DFT results

## stannite Cu2HgGeS4, Ga substituting for Cu, substitution level 1/10
PBEsol results
computed energy separation between the highest filled and lowest empty states: 0.000 eV

## Cd4HgZn3Se8 in P3m1, As substituting for Se (site 4 of 8), substitution level 1/24
HSE06 results
computed energy separation between the highest filled and lowest empty states: 0.000 eV

## CuGa3Al2O8 in Imm2, F substituting for O (next to 2 Al and 2 Ga), substitution level 1/16
rMS-RPBEl results
computed energy separation between the highest filled and lowest empty states: 0.000 eV

## InAl5P3Sb3 in P3m1, neutral Sb-site vacancy (site 1 of 3), 48 atoms per supercell
PBEsol results
remark: doubtful: the moment doesn't fit the electron count, so bands are partly filled on this k-mesh
computed energy separation between the highest filled and lowest empty states: 0.000 eV

## TiSi2-type RuAl2, Ca substituting for Ru, substitution level 1/8
HSE06 results
computed energy separation between the highest filled and lowest empty states: 0.000 eV
max. atomic spin moment ms: 0.000 μB

## AgIn3Sb2Te2 in P-4m2, Bi substituting for Te, 12.5% Bi substitution
r²SCAN results
computed energy separation between the highest filled and lowest empty states: 0.000 eV

## CaOF in C2/m, N substituting for O, 12.5% N substitution
vdW-DF-cx results
computed energy separation between the highest filled and lowest empty states: 0.484 eV

## Ga7P3Sb4 in Cm
r2SCAN+D3(BJ)-ATM results
computed energy separation between the highest filled and lowest empty states: 0.000 eV